gaseous AsH(SiH3)⁺, singlet, rearranged, cation of: hydrido(silyl)arsenic
functional: ωB97X-D3(BJ)
Hirshfeld charge on the As atom: 0.24 e

gaseous AsOI⁻, doublet, anion of: iodooxoarsenic
functional: ωB97X-D3(BJ)
Hirshfeld charge on the As atom: -0.05 e
Hirshfeld charge on the O atom: -0.49 e
Hirshfeld charge on the I atom: -0.46 e
Hirshfeld spin population on the As atom: 0.69
Hirshfeld spin population on the O atom: 0.26
Hirshfeld spin population on the I atom: 0.05

gaseous As(OEt)3⁻, doublet, anion of: triethoxyarsine
functional: ωB97X-D3(BJ)
remark: the ion is at best metastable
Hirshfeld charge on the As atom: 0.19 e
least positive Hirshfeld charge on one ethoxo ligand: -0.44 e
most positive Hirshfeld charge on one ethoxo ligand: -0.31 e
Hirshfeld spin population on the As atom: 0.71
lowest Hirshfeld spin population on one ethoxo ligand: 0.08
highest Hirshfeld spin population on one ethoxo ligand: 0.11

gaseous AsH2(NHtBu), name: (tert-butylamino)arsine
functional: ωB97X-D3(BJ)
Hirshfeld charge on the As atom: 0.15 e
least positive Hirshfeld charge on one lone H on the central As: -0.04 e
most positive Hirshfeld charge on one lone H on the central As: -0.02 e
Hirshfeld charge on the tert-butylamido ligand: -0.09 e